Calculated properties

Compound & Space group & System & Method & Remark & Result \\
\hline
monoclinic P21/c Hf$_{0.5}$Zr$_{0.5}$O$_2$ with uncompensated V_O on 1.56% of the O sites & - & clamped to the polar phase's (001) plane at +2% biaxial strain, in its own lowest orientation, one quasi-random Hf16Zr16O63 cell & r²SCAN+rVV10 & - & effective coordination of Hf atoms 6.7; d$_{mean}$(Hf), bond length 2.126 Å; effective coordination of Zr atoms 6.4; d$_{mean}$(Zr), bond length 2.134 Å; effective coordination of O atoms 3.4; d$_{mean}$(O), bond length 2.132 Å \\
elementary step cyclo[CH(SiI$_2$)CHCHCHCH]_ads → cyclo[CH(SiI)CHCHCHCH]_ads + I_ads at the Si-terminated NiSi$_2$(111) surface & - & - & rev-vdW-DF2 & - & length of the breaking Si-I bond in the transition state 3.34 Å; magnitude of the imaginary frequency at the transition state in the rigid-slab approximation 107 1/cm; q$_{Bader}$(ads) at the TS -1.52 e; ZPE(TS) − ZPE(reactant state) -0.02 eV \\
dimerized (100) face of Si$_{0.5}$Ge$_{0.5}$ (2×1 reconstruction, every dimer atom singly Cl-terminated) & - & reaction PCl3 → PCl2* + Cl* (opening one of the surface's Si-Ge bonds), 1.22 nm² cell, gas at 10 Pa & transition-state theory on rev-vdW-DF2//r²SCAN+rVV10 & this method missed its lab check on sticking probabilities; one random arrangement of the alloy & Arrhenius activation energy E$_a$ with the adsorbed state as initial state, T = 250 °C 1.81 eV; log10 of the forward rate constant from the adsorbed state (s⁻¹) at 250 °C -5.3; log10(k_−1/s⁻¹) for the reverse step at 250 °C 4.9; log10(r$_{fwd}$ / s⁻¹) per site at 250 °C, reverse reaction neglected -15.3 \\
t-Hf$_{0.25}$Zr$_{0.75}$O$_2$ (space group P42/nmc) with uncompensated vacancies on 1.56% of the O sublattice & - & stress-free, one quasi-random Zr24Hf8O63 cell & r²SCAN+rVV10 & - & density ρ 7.194 g/cm3; effective polar phonon frequency ω$_{eff}$ 195 1/cm \\
amorphous In-Ga-Zn oxide (In:Ga:Zn = 5:1:3) & - & Zn atom (bonded to 4 O at 1.90 to 2.06 Å), defect-free, quenched sample 3 & HSE06 on r²SCAN geometries & such values missed their lab check; a learned potential made the glass & ⁶⁷Zn quadrupolar coupling constant C_Q 27.9 MHz \\
Ir(111) surface with a 1/4 ML (2×2) oxygen overlayer in fcc hollow sites & - & N atom (in C6H19N3Si; bonded to 2 C and Si) of reacted SiH(NMe2)3 (rearranged), coverage 0.98 per nm² & PBEsol ΔSCF on r²SCAN+rVV10 geometries & its lab check passed, but had no case like this; other products may be lower; the hole is probably overscreened in this small cell & N 1s core-level binding energy relative to E$_F$ (calibrated against one experimental peak) 399.54 eV \\
clean Si(100)-p(2×2) with buckled dimers & - & Ti atom (bonded to 4 N, and to 2 Si of the surface) of intact adsorbed Ti(NMe2)4, coverage 0.85 per nm² & r²SCAN ΔSCF on r²SCAN+rVV10 geometries & not checked against measurements; partly dissociated, with a bond stretched by over 18%; less sure for a transition metal in a compound & initial-state part of the Ti 2p3/2 shift (relative to Ti bonded to 4 N in gaseous Ti(NMe2)4) 2.88 eV \\
zirconia (ZrO$_2$) & P4$_2$/nmc & tetragonal structure, in tension along [001], other stresses relaxed & DFT (r2SCAN) & past the first instability in r2SCAN & minimum phonon frequency over q-points commensurate with a small supercell at a tensile strain of 5% (excluding acoustic modes at Γ, imaginary given as negative) -1.57 THz; minimum phonon frequency over q-points commensurate with a small supercell at a tensile strain of 7.5% (excluding acoustic modes at Γ, imaginary given as negative) -2.79 THz; minimum phonon frequency over q-points commensurate with a small supercell at a tensile strain of 12.5% (excluding acoustic modes at Γ, imaginary given as negative) -3.83 THz \\
hydrogenated amorphous SiCN with 21 atomic percent hydrogen (simulated as Si$_{46}$N$_{32}$C$_{26}$H$_{28}$) & - & one CH4 molecule, at one cell's lowest site, centred 2.19 Å from the nearest atom of the undisturbed glass, closest contact H to H 2.01 Å & rev-vdW-DF2 on r²SCAN+rVV10 geometries & not checked against measurements; the glass is a bond-switching model; for the intact gas, which may also react with the glass & insertion energy (from the gas phase, negative when bound) -0.37 eV \\
aqueous cleavage of the Sn-O bond of Sn(OH)3-OGa(OH)2(H2O) (a cluster model of an oxide of In, Ga, Zn or Sn, such as IGZO or ITO) by H3PO4 & - & 3 further explicit waters, etchant at 1 mol/L, a path on which the metal first binds the new group & r²SCAN-D4/SMD//B3LYP-D4 & this method missed its lab check; includes the metal's uptake of water; the metal may hold too few waters; forms with a further bridge, which can be much lower, were left out & free-energy change from the separated reactants to the third intermediate at 25 °C (scissile bond intact, incoming non-water group coordinated to the metal) -98.5 kJ/mol; Gibbs energy ΔG of the post-reactive complex relative to the reactants at infinite separation (25 °C) -56.2 kJ/mol \\
amorphous In-Ga-Zn oxide (In:Ga:Zn = 3:2:1) & - & In atom (neighbours O at 2.11, 2.13, 2.17, 2.18, 2.20 and 2.61 Å; nearest metal Zn at 3.14 Å; 3.73 Å from the defect) at an O vacancy (charge +1; the missing O was bonded to 2 In and 2 Ga; nearest metals In at 2.1 Å, Ga at 2.3 Å, In at 2.3 Å, Ga at 2.4 Å and In at 3.0 Å) & HSE06 on r²SCAN geometries & not checked against measurements; a learned potential made the glass; it may ionize in a larger cell; this method's Ga and In couplings were 30 to 70% too small in two measured radicals; the isotropic part lacks core polarization; this form is never the stable one in HSE06 & isotropic hyperfine constant A$_{iso}$ of ¹¹⁵In 218 MHz; principal value of A(¹¹⁵In) with the smallest magnitude 218 MHz; ¹¹⁵In A-tensor principal value (middle by absolute value) 218 MHz; A$_{max}$(¹¹⁵In) (hyperfine principal value of largest magnitude) 220 MHz \\
amorphous In-Ga-Zn oxide (In:Ga:Zn = 1:3:6) & - & Ga atom (bonded to 4 O; 3.98 Å from the defect) at an O vacancy holding one H (charge +1; as H on metal; the missing O was bonded to 1 Ga and 3 Zn; nearest metals Zn at 1.7 Å, Zn at 1.9 Å, Zn at 2.2 Å, Ga at 2.9 Å and Zn at 2.9 Å) & DFT (r2SCAN) & not checked against measurements; a learned potential made the glass; without the cell's charged background, about 0.2 eV higher per unit of positive charge; with the core hole its sign may differ & initial-state Ga 1s core-level binding energy shift relative to the Ga average in the defect-free film -0.05 eV; initial-state gallium 1s core-electron binding energy minus that of the same atom without the defect -0.04 eV \\
interstitial O near the interface of amorphous Al2O3 on amorphous InGa3Zn2O8 & - & 6.4 Å into the amorphous InGa3Zn2O8 from interface 2, bonded to 1 O at charge +2, bonded to 1 Ga + 2 In + 1 Zn at charge -2 & HISS & one site in one model; the same calculation in HSE06 missed its lab check & Fermi level above the amorphous InGa$_3$Zn$_2$O$_8$ VBM at which charge states +2 and +1 have equal formation energy 1.28 eV \\
thermal ALD of Al3Ti on Al-terminated Al3Ti(110) from Ti(CH3CH(CH3)O)4, then Al(CH3)3 & - & doses: 10 Pa for 2 s then 100 Pa for 10 s, with 5 s purges & a mean-field microkinetic model on r²SCAN+rVV10//rev-vdW-DF2 (worse than guessing on published processes) & this model missed its lab check; the model has no sink for the precursor's carbon, so any that stays limits growth; saturation is unsure, as dense layers rebuild the surface; the cycles deposit an excess of the co-reactant's metal, with solid C favoured; the co-reactant alone keeps depositing its own metal & net growth per cycle of aluminum at a deposition temperature of 400 °C 76 atoms/nm²; net growth per cycle of titanium at a deposition temperature of 400 °C 0.00 atoms/nm² \\
OH-terminated α-Al$_2$O$_3$(1$\bar{1}$02) with terminal and bridging OH densities of 4.1 and 4.1 nm⁻², respectively & - & surface Al atom (bonded to 6 O; 3.1 Å below the surface's top heavy atom; one of 10 alike) & r²SCAN ΔSCF on r²SCAN+rVV10 geometries & its calibration, in a metal, may not carry over & Al 2p3/2 photoelectron peak position on a vacuum-referenced binding-energy scale calibrated with one experimental line 79.00 eV \\
O-doped asymmetric (8 $\bar{9}$ 1 5)/(4 $\bar{3}$ $\bar{1}$ $\bar{1}$5) grain boundary (86°) in hcp Ru & - & lowest arrangement found, 1.93 solute atoms per nm² & LAK + Landauer transport & the same calculation in r2SCAN missed its lab check on pure metals' clean boundaries; the solute changed the boundary's structure & Δγ$_{GB}$ (specific resistance change from the clean GB) 0.030 fΩ m²; Sharvin-corrected specific resistance 0.852 fΩ m²; 1 − T̄ for electrons incident from the (8 $\bar{9}$ 1 5) grain (T̄ = mean transmission probability) 55.4 %; 1 − T̄ for electrons incident from the (4 $\bar{3}$ $\bar{1}$ $\bar{1}$5) grain (T̄ = mean transmission probability) 61.3 %; Landauer conductance per unit area 0.6849 ×10¹⁵ S/m² \\
isolated neutral Na–Ru atom pair & - & lowest electronic state found, relative to the separate atoms & scalar-relativistic LDA & not checked against measurements & two-body interaction energy at 1.8 Å separation 1.549 eV; two-body interaction energy at 2 Å separation -0.114 eV; two-body interaction energy at 2.2 Å separation -1.033 eV; two-body interaction energy at 2.4 Å separation -1.475 eV \\
amorphous In-Ga-Zn oxide (In:Ga:Zn = 4:1:1) & - & In atom (neighbours O at 2.04, 2.08, 2.15, 2.17 and 2.19 Å; nearest metal Ga at 2.99 Å; 4.38 Å from the defect) at an O vacancy holding one H (charge 0; as H on metal; the missing O was bonded to 2 In, 1 Ga and 1 Zn; nearest metals Zn at 1.9 Å, In at 1.9 Å, Zn at 2.7 Å, In at 2.7 Å and In at 3.5 Å) & DFT (r2SCAN) & a learned potential made the glass; it may ionize in a larger cell; this form is never the stable one in HSE06 & s-projected atomic spin population (PAW sphere) 0.002 electrons; p-projected spin density integrated over the atomic PAW sphere 0.001 electrons; spin-up minus spin-down d occupation in the atom's PAW sphere 0.000 electrons \\
an O vacancy in amorphous In2O3 & - & 180-atom sample no. 6 & HSE06 (relaxed in HSE06) + transition-state theory with r²SCAN prefactors & a learned potential made the glass; not checked against measurements; the highest saddle's energy is only estimated; corrected for the glass's own relaxation & effective activation energy of defect diffusion, charge state +2, 100 to 400 °C 1.05 eV; log10 of the diffusion pre-exponential factor D$_0$ in cm²/s, charge state +2, 100 to 400 °C -1.5 \\
the gas-phase dissociation AlMe(NiPr2)⁻ → AlMe + NiPr2⁻ & - & - & ωB97M-V//ωB97X-D3(BJ) & not checked against measurements & dissociation energy D_0 2.48 eV \\
tBuOH adsorbed on bare Ge(100), with buckled dimers (p(2×2)) & - & coverage 0.78 per nm², intact & r²SCAN+rVV10 & - & net charge of the adsorbed species by Bader partitioning 0.03 e; ΔE$_{vac}$ on adsorption -0.90 eV \\
aqueous-phase reaction of HF$_2$⁻ with the hydrogen-terminated Si10 cage that cleaves the SiF$_2$-Si bond at an edge site representing the (100) surface & - & 3 further explicit waters, etchant at 1 mol/L, associative path & ωB97M-V/SMD//B3LYP-D4 & this method missed its lab check & electronic energy change on forming the reactant complex from the isolated reactants -39.2 kJ/mol; relative electronic energy of TS1 (Si–F bond forming, separated reactants = 0) -41.8 kJ/mol; relative electronic energy of the first intermediate (adduct, separated reactants = 0) -69.8 kJ/mol; electronic energy of the second intermediate (bond cleaved, new group on the central atom) relative to the separated reactants -25.2 kJ/mol; ΔE$_{el}$ of the H-transfer transition state TS3 vs. separated reactants -11.0 kJ/mol; electronic energy of the post-reaction complex with respect to the separated reactants -185.4 kJ/mol \\
surface reaction SiHCl$_3$(ads) → SiHCl$_2$(ads) + Cl(ads) on Ni/Si-terminated NiSi(111) with 2.6 Si adatoms per nm² & - & 1.16 nm² cell & optB88-vdW//rev-vdW-DF2 & the same calculation in rev-vdW-DF2 missed its lab check on clean surfaces' barriers & activation energy (E$_a$) relative to the adsorbed reactant state 1.23 eV; reverse barrier referenced to the products adsorbed separately 1.94 eV; transition-state level on the energy profile, with the gas-phase reactant as zero 0.71 eV \\
gaseous Co(allyl)(CO)⁻ & - & anion of: (allyl)(carbonyl)cobalt & ωB97M-V//ωB97X-D3(BJ) & - & spin multiplicity of the lowest electronic state 2 \\